Q: What does RPBE ΔSCF on r2SCAN+rVV10 geometries give for a surface Ru atom (bonded to 6 Al and 4 Ru, and to Ti of the adsorbate; 0.1 Å below the adsorbate-free surface's top heavy atom) beside intact adsorbed TiBr4 on pristine RuAl(110) (areal coverage of 1.00 per square nanometer) (remark: its lab check passed, but had no case like this; partly dissociated, with a bond stretched by over 18%; at best metastable, as a reacted form is lower)?
A: The Ru 3d5/2 chemical shift referenced to the substrate's own Ru 3d5/2 line is 0.48 eV.